Formula	Space group	Case	Theory	Remark	E_vac − E_F [eV]	experimental value
Ag₂Cu₃Pt	R3m	(112̄0) surface, thickness t = 5.4 Å	HSE	-	4.31	-
AgLuSn	P6₃mc	(112̄0) surface, thickness t = 9.2 Å	r²SCAN	-	3.96	-
Hf₂N₃Ti	P2₁/m	(100) surface, thickness t = 10.8 Å	GGA-PBEsol	-	3.97	-
Nb₃Ta₈	C2/m	(001) surface, thickness t = 10.9 Å	HSE	-	3.72	-
Se₆TaZr₂	-	2D form	r²SCAN	-	5.09	-
Mo₂Se₅TeV	-	Al atom occupying a Mo lattice site (next to 4 Se and 2 Te) in a sheet, substitution level 1/6	HSE	doubtful: this k-mesh is coarse for a metal	5.41	-
Ga₄MgYb	P6̄m2	(112̄0) surface, thickness t = 6.5 Å	HSE12s	doubtful: the cells may differ in a second way, such as a distortion that only some of them made, so their differences needn't come from the stated change	4.09	-
Ge₆Mo₂W	Fmmm	(100) surface, thickness t = 4.7 Å	GGA-PBEsol	-	4.55	-
CoGaMnPt	F4̄3m	(110) surface, thickness t = 8.4 Å	DFT-LDA	-	4.88	-
MnN₃Zn₂	Cmc2₁	(100) surface, thickness t = 14.1 Å	GGA-PBEsol	not the ground state	4.28	-
FeHf₂In	P4/mmm	(110) surface, thickness t = 4.3 Å	HISS	-	4.21	-
SrPd2Al	Pmmn	(010) surface, 10.3 Å film	GGA-PBEsol	-	3.88	-
Fe₂MoV	P4/mmm	(110) surface, thickness t = 7.7 Å	r²SCAN	-	4.68	-
ZrGa2Al3	C2/c	(001) surface, 7.8 Å film	r²SCAN	-	4.18	-
CoGaSc₂	Fm3̄m	(110) surface, thickness t = 6.8 Å	SOGGA	not the ground state	3.75	-
φ-AgIn₂	I4/mcm	(100) surface, thickness t = 6.8 Å	BEEF-vdW	-	4.21	-
Zr4AsN2S	P-6m2	(11-20) surface, 5.1 Å film	GGA-PBEsol	-	3.53	-
CuZnAs	F-43m	(110) surface, 10.1 Å film	r2SCAN+rVV10	-	4.86	-
AuHf₄N₂Zn	P6̄m2	(112̄0) surface, thickness t = 4.8 Å	r²SCAN	-	3.64	-
Co₂Ru₃	P3̄m1	(101̄0) surface, thickness t = 9.1 Å	r²SCAN	doubtful	4.75	-
BaPPd	P6̄m2	(112̄0) surface, thickness t = 8.3 Å	r2SCAN+SOC	-	3.03	-
GaSb	R-3m	(10-11) surface, 11.1 Å film	HSE	-	4.53	GaSb (zincblende, F-43m): work function = 4.76 eV
Au₂Bi₂Sn	P2₁/m	(010) surface, thickness t = 6.5 Å	HSE	-	4.17	-
Ag₃AlLa	I4mm	(100) surface, thickness t = 4.3 Å	r2SCAN+SOC	-	3.70	-
Ga₃Mg	Pm3̄m	(111) surface, thickness t = 7.2 Å	r²SCAN	-	4.03	-
CaLaSi₂	-	slab model of the (001) surface, thickness: approx. 13 Å, indexing: ordered cell, substitution: Sn for outermost Si	r²SCAN	-	3.92	-
Al₂Mn₂V₃	R3̄m	(101̄1) surface, thickness t = 10.6 Å	r²SCAN	doubtful	4.48	-
ScGe2	Cmcm	(100) surface, 5.8 Å film	optB86b-vdW	-	4.15	-
AlBaCu₂	Pmmn	(010) surface, thickness t = 6.9 Å	TM	-	3.48	-
Sn₂SrZn	P2₁/m	(010) surface, thickness t = 4.5 Å	r²SCAN	-	4.08	-
CrRh3	Pm-3m	(111) surface, 8.6 Å film	GGA-PBEsol	-	5.04	-
AgPt₈	P3̄1m	(0001) surface, thickness t = 13.6 Å	GGA-PBEsol	-	5.80	-